{"formula": "hexagonal La₂O₃", "sg": "P3̄m1, #164", "case": "N_O-V_La associate, charge +1, spin 1/2, on the O site with 4 La at a mean 2.39 Å, about C1 symmetry, nucleus: La with 7 O at 2.36 to 2.67 Å, 3.93 Å from the atom with the most spin", "xc": "PBEsol on HSE06 geometries", "remark": "the isotropic part lacks core polarization", "isotropic part of the ¹³⁹La hyperfine tensor [MHz]": 8.21, "anisotropic ¹³⁹La hyperfine coupling constant b (A∥ = a + 2b) [MHz]": 2.06}